DFT results

At the r2SCAN level, the cesium copper oxide Cs$_3$CuO (space group P6$_3$/mmc) shows a conduction-band effective mass of 0.64 m0.

At the vdW-DF-cx level, 3R-gallium selenide shows a conduction-band effective mass of 0.12 m0. In the lab, GaSe (phase not stated) shows an electron mass of 0.17 m_e (in the basal plane, direct-gap conduction band minimum).

At the LDA level, a two-dimensional crystal of GaIn$_5$Se$_5$S (space group Cm) (1 layer) shows a conduction-band effective mass of 0.17 m0.

According to PBEsol, SiGeN$_2$O (space group Cc) has a conduction-band effective mass of 0.42 m0.

At the PBE level, Hf2Se3S (space group P-3m1) shows a conduction-band effective mass of 0.39 m0.

At the LDA level, Ge5SSeTe3 (space group #8) shows a conduction-band effective mass of 0.19 m0.

At the WC level, SnGeO$_4$ (space group I$\bar{4}$m2) shows a conduction-band effective mass of 0.22 m0.

At the r2SCAN level, spinel magnesium indium oxide shows a conduction-band effective mass of 0.28 m0.